First-principles data

When the recoil ejection of F from the surface of fluorinated anatase TiO2(101), with 5.2 terminal F and 5.2 bridging F per nm² (kick along the outward normal to the F atom, which has 1 F-Ti bond to the surface and is outermost, 1.16 nm² cell at 0 K, one trajectory after a recoil of 6.392 eV) is calculated with r²SCAN molecular dynamics, the site-projected magnetic moment of the F (atomic spheres) at 7.02 fs is 0.00 μB, the site-projected magnetic moment of the F (atomic spheres) at 15.72 fs is 0.00 μB, the site-projected magnetic moment of the F (atomic spheres) at 27.25 fs is 0.32 μB, the site-projected magnetic moment of the F (atomic spheres) at 39.7 fs is 0.48 μB and the site-projected magnetic moment of the F (atomic spheres) at 57.43 fs is 0.61 μB. We ran r²SCAN molecular dynamics on the recoil ejection of F from the surface of surface obtained by adding 7.2 F atoms per nm² to bare Mo(110) (kick along the outward normal to the F atom, which has 3 F-Mo bonds to the surface and is outermost, 0.84 nm² cell at 0 K, one trajectory after a recoil of 5.733 eV) (remark: may be off, as the trajectory didn't conserve energy well; the fragment may still share charge with the slab where its flight was stopped) and found that its site-projected magnetic moment of the F (atomic spheres) at 7.24 fs is 0.00 μB, its site-projected magnetic moment of the F (atomic spheres) at 15.45 fs is 0.00 μB, its site-projected magnetic moment of the F (atomic spheres) at 23.52 fs is 0.00 μB and its site-projected magnetic moment of the F (atomic spheres) at 35.17 fs is 0.00 μB. We ran r²SCAN molecular dynamics on the recoil ejection of F from the surface of reconstructed bare m-HfO2 (001), with O swapped for 2 F at 0.9 nm⁻² (kick along the outward normal to the F atom, which has 2 F-Hf bonds to the surface and is outermost, 1.06 nm² cell at 0 K, one trajectory after a recoil of 8.717 eV) (remark: the fragment may still share charge with the slab where its flight was stopped) and found that its site-projected magnetic moment of the F (atomic spheres) at 55.91 fs is 0.37 μB.